r²SCAN run on Zr3Co8In in P3m1 (remark: the magnetic order is undecided) finished: max. atomic moment = 1.74 μB, net magnetization = 0.73 T, Fermi-level spin polarization magnitude = 47 %, energy of the lowest non-ferromagnetic order relative to the ferromagnetic state = 1 meV per magnetic atom
r2SCAN0 run on RbBaP3O9·3H2O in P-1 finished: theoretical energy band gap = 8.27 eV
r²SCAN run on arsenopyrite (iron arsenide sulfide), (100) face, without spin polarization finished: valence band maximum below the vacuum level = 5.12 eV
r²SCAN run on beta-dizinc pyrophosphate in C2/m finished: magnetic moment per atom = 0.00 μB/atom
r²SCAN run on N4 Sc1 Ti3 in R-3m finished: compression modulus = 274 GPa
r2SCAN+rVV10 run on Ba2 O7 Sb2 in Imma finished: volume per atom = 14.7 Å³ per atom
r²SCAN run on Mn3Al4 in Immm finished: volume per atom = 14.4 Å³ per atom
r2SCAN+rVV10 run on (001) As1 In1 Se1 surface in Pnma finished: valence band maximum below the vacuum level = 5.43 eV
r²SCAN run on (110) Au1 Ru1 Sc2 surface in Fm-3m finished: E_vac − EF = 3.94 eV
r²SCAN run on Co6 Mn5 Si1 in Immm finished: theoretical energy band gap = 0.00 eV
r²SCAN run on Co1 Fe3 Ge4 Pr2 in P-4m2 (remark: 4f moments left out; the magnetic order is undecided) finished: max. atomic moment = 2.74 μB, net magnetization = 0.00 T, Fermi-level spin polarization magnitude = 0.00 %, energy of the lowest non-ferromagnetic order relative to the ferromagnetic state = -2 meV per magnetic atom
r²SCAN run on ZnMoO4 in P2/c finished: heat of formation = -1.98 eV per atom [experiment: ZnMoO4 (P-1): formation enthalpy = -1139.7 kJ/mol, or -1.9687 eV/atom]